Q: What does r2SCAN on r2SCAN+rVV10 geometries give for the reaction Si-O + H2O → Si-OH + H-O of one molecule with one Si-O bond in amorphous Si44O66 cell representing SiOₓ at x = 1.5 (at one 1.63 Å bond picked as typical, with the attacked Si bonded to 4 O, and the leaving O to 2 Si at an angle of 156° to the bond) (remark: the same calculation in r2SCAN+rVV10 missed its lab check on reaction energies; the glass is a bond-switching model)?
A: The reaction energy (from the free gas and the empty glass, negative if favourable) is 0.60 eV.

Task: estimate the scalar-relativistic ωB97M-V result for an isolated neutral Cu–Lu atom pair (lowest electronic state found, head-on collision, by centre-of-mass energy) (remark: not checked against measurements).
Answer: distance of closest approach (at 1000 eV) 0.644 Å and distance of closest approach (at 3000 eV) 0.4696 Å

Q: What does r2SCAN give for H interstitial in amorphous In-Ga-O (In:Ga = 1:2) (charge -1, with H bonded to Ga at 1.80 Å, In at 2.09 Å, In at 2.38 Å, and 2.51 Å from the nearest O) (remark: a learned potential made the glass; this method's wavenumbers just missed their lab check)?
A: The highest harmonic wavenumber of H is 1212 cm-1 and the Bader charge of H is -0.49 e.

Task: estimate the rev-vdW-DF2 result for Mo3Al(211) (Pm-3n, no. 223) (outer planes as cut: Mo2/Mo2/Al2Mo2/Mo2 at depths of 0.0/1.0/1.5/2.0 Å) (remark: not checked against measurements).
Answer: work function 4.0 eV

Task: estimate the HSE06 on r2SCAN+rVV10 geometries result for polar orthorhombic (Pca21) Hf0.5Zr0.5O2 with Y on 12.5% of the cation sites and compensating vacancies on 3.12% of the O sites (stress-free, one quasi-random Hf14Zr14Y4O62 cell, uniform polarization reversal with oxygen crossing the cation planes, through Pbcm).
Answer: calculated band gap (at the transition state) 4.8 eV

Q: What does r2SCAN with HSE06 band edges + a polaron self-interaction correction give for interstitial titanium (Ti_{i}) in indium gallium zinc oxide (R3m, no. 160) (remark: a lower state may be missing; an unsure finite-size correction; the guest may have taken a host atom's site; such peaks were too low in GaN)?
A: The emission peak if radiative (hole capture at charge +3) is 1.02 eV.

Task: estimate the ωB97M-V//ωB97X-D3(BJ) result for the gas-phase reaction e + GaF2(OH) → OH⁺ + GaF2 + 2e (remark: not checked against measurements).
Answer: thermochemical threshold energy at 0 K 17.15 eV

Task: estimate the HSE06 + Boltzmann transport with a constant mean free path result for LuNiSn4 (Cmmm, no. 65) (r2SCAN structure, axes a < c < b) (remark: not checked against measurements).
Answer: transverse orbital magnetoresistance Δρ/ρ (averaged over three axes, with field times mean free path at 100 T nm) 6.4 %, transverse orbital magnetoresistance Δρ/ρ (averaged over three axes, with field times mean free path at 1000 T nm) 120 %, longitudinal orbital magnetoresistance Δρ/ρ (averaged over three axes, with field times mean free path at 100 T nm) 2.8 % and longitudinal orbital magnetoresistance Δρ/ρ (averaged over three axes, with field times mean free path at 1000 T nm) 30 %

Q: What does LAK give for Pd7Se2 (P21/c, no. 14) (r2SCAN structure, axes b < a < c)?
A: The mean Fermi velocity is 3.06 ×10⁵ m/s.

Q: What does HSE06 give for o-HfO2:Zr (Pca2₁, 50% of cations) with the dopants filling successive neighbouring cation planes stacked along [010] (stress-free, Hf16Zr16O64 cell, single domain, axis 1 the long one and 3 along the polarization as counted from fluorite) (remark: not checked against measurements)?
A: The piezoelectric constant e33 is -1.35 C/m², the piezoelectric constant e31 is -1.92 C/m², the piezoelectric constant e32 is -1.59 C/m², the piezoelectric constant e15 is -0.31 C/m² and the piezoelectric constant e24 is 0.58 C/m².

Q: What does r2SCAN+rVV10 + harmonic transition-state theory on rescaled r2SCAN geometries and vibrations give for carbon diffusing interstitially in nickel monoaluminide (Pm-3m, no. 221) (remark: not checked against measurements)?
A: The log10 of the diffusivity in m²/s (100 °C) is -12.0, the log10 of the diffusivity in m²/s (400 °C) is -9.6, the log10 of the diffusivity in m²/s (800 °C) is -8.5, the activation energy of diffusion (Arrhenius slope at 400 °C) is 0.39 eV and the log10 of the diffusion prefactor D0 in m²/s (400 °C) is -6.7.

Q: What does one-shot HSE06 on r2SCAN+rVV10 orbitals and geometries give for a free-standing (110) film of 8 cation layers cut from polar orthorhombic (Pca21) HfO2 (polar axis c, with 2 H2O taken up on each face per 36 Å² cell) (remark: not checked against measurements)?
A: The energy relative to the bulk monoclinic (P21/c) phase and free H2O at 0 K is 93.0 meV per cation and the energy of the crystal that it was cut from relative to the bulk monoclinic (P21/c) phase is 71.9 meV per cation.